Simulation summary

HgMgSe$_{2}$ (space group P3m1, no. 156), Sb$_{Se}$ center (next to 1 Hg and 3 Mg), x_Sb = 25%; AM05; calculated gap between filled and empty levels 0.000 eV